Crystal	Symmetry	System	Functional	Remark	Result
adsorbed atomic Ca on the Al-terminated surface of (101)-oriented I4/mmm Al$_4$Ca	-	non-reconstructed surface, lowest-γ termination	r2SCAN + transition-state theory with r2SCAN vibrations	this method missed its lab check on pure metals' adatoms; a lower path may exist; this ideal face wouldn't be stable in equilibrium	log10 of the [010]-direction defect diffusion coefficient in cm²/s at 300 °C -14.7
AuAl	P21/m	Al vacancy, cell with β = 92°	r2SCAN + transition-state theory with r2SCAN vibrations	this method missed its lab check on diffusion in compounds; the path runs obliquely to this direction	common logarithm of the defect's diffusion coefficient, in cm²·s⁻¹, at 300 °C across (100) -8.9
the Al adatom on Al/Ni-terminated CsCl-type NiAl(110)	-	ideal cut	RPBE + transition-state theory with r2SCAN vibrations	the same calculation in r2SCAN missed its lab check on pure metals' adatoms	log10 of the in-plane defect diffusivity perpendicular to [001] in cm²/s at 300 °C -6.4; common logarithm of the surface mass-transport product δD (cm³/s) across [001] in stoichiometric material at 100 °C -31.2; common logarithm of the surface mass-transport product δD (cm³/s) across [001] in stoichiometric material at 300 °C -23.6; common logarithm of the surface mass-transport product δD (cm³/s) across [001] in stoichiometric material at 400 °C -21.5
Si vacancy on Ni-terminated δ-Ni2Si(100)	-	non-reconstructed surface, lowest-γ termination	RPBE + transition-state theory with r2SCAN vibrations	the same calculation in r2SCAN missed its lab check on pure metals' adatoms; its lowest form is Ni vacancy plus Ni on Si's site; a lower path may exist	log10 of the in-plane defect diffusivity perpendicular to [010] in cm²/s at 300 °C -19.4; common logarithm of the surface mass-transport product δD (cm³/s) across [010] in stoichiometric material at 100 °C -56.3; common logarithm of the surface mass-transport product δD (cm³/s) across [010] in stoichiometric material at 300 °C -39.3; common logarithm of the surface mass-transport product δD (cm³/s) across [010] in stoichiometric material at 400 °C -34.6
Rh2Si	Pnma	interstitial Rh	RPBE + transition-state theory with r2SCAN vibrations	the same calculation in r2SCAN missed its lab check on diffusion in compounds	lg D of the migrating defect in the [001] direction (c axis), D in cm² s⁻¹, 300 °C -5.5
Li adatom on (110)-oriented L12 Al$_3$Li with a mixed Al/Li outermost layer	-	lowest-energy surface reconstruction found within the (1×1) cell	RPBE + transition-state theory with r2SCAN vibrations	the same calculation in r2SCAN missed its lab check on pure metals' adatoms; this form of the face wouldn't be stable in equilibrium	log10 of the in-plane defect diffusivity perpendicular to [001] in cm²/s at 300 °C -6.0
HfSi2	Cmcm	Si vacancy	RPBE + transition-state theory with r2SCAN vibrations	the same calculation in r2SCAN missed its lab check on diffusion in compounds	log10 D$_d$ ∥ b (defect diffusivity in cm²/s, T = 300 °C) -15.3
Si vacancy on Ni/Si-terminated fluorite NiSi2(331)	-	non-reconstructed surface, lowest-γ termination	r2SCAN + transition-state theory with r2SCAN vibrations	this method missed its lab check on pure metals' adatoms; this ideal face wouldn't be stable in equilibrium	log10 of the in-plane defect diffusivity perpendicular to [$\bar{1}$10] in cm²/s at 300 °C -15.6
Al2 La1	Fd$\bar{3}$m	aluminum vacancy	RPBE + transition-state theory with r2SCAN vibrations	the same calculation in r2SCAN missed its lab check on diffusion in compounds	log₁₀ of the defect's own diffusivity (cm²/s, not multiplied by defect concentration) at 300 °C -9.1
zirconium disilicide	Cmcm	silicon interstitial	r2SCAN + transition-state theory with r2SCAN vibrations	this method missed its lab check on diffusion in compounds	log₁₀ of the defect's own diffusivity parallel to a (cm²/s, not multiplied by defect concentration) at 300 °C -9.4
palladium silicide	P$\bar{6}$2m	silicon interstitial	r2SCAN + transition-state theory with r2SCAN vibrations	this method missed its lab check on diffusion in compounds; the barrier is too low for transition-state theory; the vibrations may not be converged with the k-points; the crystal distorts easily, so it may depend on the cell; may be far off, as the crystal is nearly unstable	lg D of the migrating defect in the [001] direction (c axis), D in cm² s⁻¹, 300 °C -3.6
the Si vacancy on Sc/Si-terminated CrB-type ScSi(010)	-	ideal cut, lowest-energy termination	r2SCAN + transition-state theory with r2SCAN vibrations	this method missed its lab check on pure metals' adatoms; uses lower magnetic states in which it wasn't relaxed	log10 of the [001]-direction defect diffusion coefficient in cm²/s at 300 °C -24.5; base-10 logarithm of the surface mass-transport coefficient δD in cm³ s⁻¹ in the [001] direction at 100 °C, stoichiometric material -68.9; base-10 logarithm of the surface mass-transport coefficient δD in cm³ s⁻¹ in the [001] direction at 300 °C, stoichiometric material -47.4; base-10 logarithm of the surface mass-transport coefficient δD in cm³ s⁻¹ in the [001] direction at 400 °C, stoichiometric material -41.4
CuAl	C2/m	Cu vacancy, cell with β = 125°	RPBE + transition-state theory with r2SCAN vibrations	the same calculation in r2SCAN missed its lab check on diffusion in compounds; the path runs obliquely to this direction	lg D of the migrating defect in the [001] direction (c axis), D in cm² s⁻¹, 300 °C -11.1
Pt adatom on Pt$_2$Si(101) (I4/mmm phase, Pt-terminated)	-	non-reconstructed surface, lowest-γ termination	r2SCAN + transition-state theory with r2SCAN vibrations	this method missed its lab check on pure metals' adatoms; this ideal face wouldn't be stable in equilibrium	log10 of the [010]-direction defect diffusion coefficient in cm²/s at 300 °C -7.1; base-10 logarithm of the surface mass-transport coefficient δD in cm³ s⁻¹ in the [010] direction at 100 °C, stoichiometric material -35.2; base-10 logarithm of the surface mass-transport coefficient δD in cm³ s⁻¹ in the [010] direction at 300 °C, stoichiometric material -26.3; base-10 logarithm of the surface mass-transport coefficient δD in cm³ s⁻¹ in the [010] direction at 400 °C, stoichiometric material -23.8
Al adatom on Al-terminated fluorite AuAl2(111)	-	non-reconstructed surface, lowest-γ termination	r2SCAN + transition-state theory with r2SCAN vibrations	this method missed its lab check on pure metals' adatoms; this ideal face wouldn't be stable in equilibrium	log10 of the surface-defect hopping diffusivity in cm²/s at 300 °C -9.1
the Si vacancy on Si-terminated B20 RhSi(111)	-	ideal cut, lowest-energy termination	RPBE + transition-state theory with r2SCAN vibrations	the same calculation in r2SCAN missed its lab check on pure metals' adatoms; this ideal face wouldn't be stable in equilibrium	log10 of the surface-defect hopping diffusivity in cm²/s at 300 °C -10.8; log10(δD_s / cm³ s⁻¹) at 100 °C, stoichiometric crystal -28.3; log10(δD_s / cm³ s⁻¹) at 300 °C, stoichiometric crystal -22.1; log10(δD_s / cm³ s⁻¹) at 400 °C, stoichiometric crystal -20.4
Si adatom on Mo/Si-terminated A15 Mo3Si(211)	-	non-reconstructed surface, lowest-γ termination	PBEsol + transition-state theory with r2SCAN vibrations	the same calculation in r2SCAN missed its lab check on pure metals' adatoms; a lower path may exist; this ideal face wouldn't be stable in equilibrium	log10 of the [01$\bar{1}$]-direction defect diffusion coefficient in cm²/s at 300 °C -15.0
the Al vacancy on Al-terminated CsCl-type RhAl(111)	-	ideal cut, lowest-energy termination	r2SCAN + transition-state theory with r2SCAN vibrations	this method missed its lab check on pure metals' adatoms; this ideal face wouldn't be stable in equilibrium	log10 of the surface-defect hopping diffusivity in cm²/s at 300 °C -13.9; log10(δD_s / cm³ s⁻¹) at 100 °C, stoichiometric crystal -36.9; log10(δD_s / cm³ s⁻¹) at 300 °C, stoichiometric crystal -27.3; log10(δD_s / cm³ s⁻¹) at 400 °C, stoichiometric crystal -24.6
Al5 Mo1	R$\bar{3}$c	aluminum vacancy	RPBE + transition-state theory with r2SCAN vibrations	the same calculation in r2SCAN missed its lab check on diffusion in compounds	log10 D$_{defect}$ (cm²/s) at 300 °C, in-plane (⊥ c) -6.3
Si surface vacancy on C54 TiSi$_2$(111) (Si-terminated)	-	ideal cut, with a the shortest axis and c the longest	PBEsol + transition-state theory with r2SCAN vibrations	the same calculation in r2SCAN missed its lab check on pure metals' adatoms; another, rearranged cut of this plane is lower; the path runs obliquely to this direction	log10 of the in-plane defect diffusivity perpendicular to [$\bar{1}$10] in cm²/s at 300 °C -13.1; common logarithm of the surface mass-transport product δD (cm³/s) across [$\bar{1}$10] in stoichiometric material at 100 °C -35.2; common logarithm of the surface mass-transport product δD (cm³/s) across [$\bar{1}$10] in stoichiometric material at 300 °C -26.4; common logarithm of the surface mass-transport product δD (cm³/s) across [$\bar{1}$10] in stoichiometric material at 400 °C -24.0
Ta adatom on the Si-terminated (211) surface of CuAl$_2$-type Ta$_2$Si	-	bulk-truncated surface	r2SCAN + transition-state theory with r2SCAN vibrations	this method missed its lab check on pure metals' adatoms; its lowest form is Ta on Si's site plus Si adatom; may include the magnetism of the slab's underside; another, rearranged cut of this plane is lower; this ideal face wouldn't be stable in equilibrium	log10 of the [$\bar{1}$11]-direction defect diffusion coefficient in cm²/s at 300 °C -14.7; base-10 logarithm of the surface mass-transport coefficient δD in cm³ s⁻¹ in the [$\bar{1}$11] direction at 100 °C, stoichiometric material -44.3; base-10 logarithm of the surface mass-transport coefficient δD in cm³ s⁻¹ in the [$\bar{1}$11] direction at 300 °C, stoichiometric material -32.5; base-10 logarithm of the surface mass-transport coefficient δD in cm³ s⁻¹ in the [$\bar{1}$11] direction at 400 °C, stoichiometric material -29.3
Ir vacancy at the Si-terminated IrSi(011) surface (MnP structure)	-	non-reconstructed surface, lowest-γ termination	RPBE + transition-state theory with r2SCAN vibrations	the same calculation in r2SCAN missed its lab check on pure metals' adatoms; the perfect crystal would probably distort at 0 K; a lower path may exist; the crystal distorts easily, so it may depend on the cell	log10 of the in-plane defect diffusivity perpendicular to [100] in cm²/s at 300 °C -21.7
lutetium monosilicide	Cmcm	V_Lu-V_Si divacancy	PBEsol + transition-state theory with r2SCAN vibrations	the same calculation in r2SCAN missed its lab check on diffusion in compounds	lg D of the migrating defect in the [001] direction (c axis), D in cm² s⁻¹, 300 °C -12.3
Si monovacancy on the Si termination of CsCl-type RuSi(210)	-	non-reconstructed surface, lowest-γ termination	r2SCAN + transition-state theory with r2SCAN vibrations	this method missed its lab check on pure metals' adatoms; this ideal face wouldn't be stable in equilibrium	log10 of the in-plane defect diffusivity perpendicular to [001] in cm²/s at 300 °C -20.1; common logarithm of the surface mass-transport product δD (cm³/s) across [001] in stoichiometric material at 100 °C -42.9; common logarithm of the surface mass-transport product δD (cm³/s) across [001] in stoichiometric material at 300 °C -31.1; common logarithm of the surface mass-transport product δD (cm³/s) across [001] in stoichiometric material at 400 °C -27.8